At the LAK on r2SCAN geometries level, a Zn atom (bonded to 5 O at 1.95 to 2.13 Å) in a-InGaZnO₄ (low density, 4.75 g/cc) (defect-free, melt-quenched sample 1) (remark: such values missed their lab check; a learned potential made the glass) shows a quadrupole coupling C_Q of ⁶⁷Zn of 19.1 MHz. According to DFT-r2SCAN, a Zn atom (bonded to 5 O; to 4 O without the defect; 3.53 Å from the defect) at interstitial H (charge -1; as a hydroxyl; nearest metals In at 2.4 Å, In at 2.5 Å, Ga at 2.6 Å, Zn at 2.7 Å and Zn at 2.8 Å) in non-crystalline In–Ga–Zn oxide with [In]:[Ga]:[Zn] = 3:1:2 (remark: such values missed their lab check; a learned potential made the glass; metals trap two of the electrons, and in HSE06 such forms are almost never as stable as charge +1) has a quadrupole coupling C_Q of ⁶⁷Zn of 9.2 MHz and a field-gradient asymmetry η of 0.60. According to HSE06 on r2SCAN geometries, a Zn atom (bonded to 4 O at 1.93 to 2.08 Å) in amorphous In-Ga-Zn oxide (In:Ga:Zn = 2:1:2) (defect-free, quenched sample 4) (remark: such values missed their lab check; a learned potential made the glass; the sign means little, as η is near 1) has a quadrupole coupling C_Q of ⁶⁷Zn of 23.0 MHz. At the DFT-r2SCAN level, a Zn atom (bonded to 5 O; 3.93 Å from the defect) at an O vacancy (charge 0; the missing O was bonded to 2 In and 2 Zn; nearest metals Zn at 1.7 Å, In at 1.8 Å, In at 2.5 Å, Zn at 2.6 Å and Zn at 3.5 Å) in non-crystalline In–Ga–Zn oxide with [In]:[Ga]:[Zn] = 1:1:2 (remark: such values missed their lab check; a learned potential made the glass) shows a quadrupole coupling C_Q of ⁶⁷Zn of -20.4 MHz and a field-gradient asymmetry η of 0.10.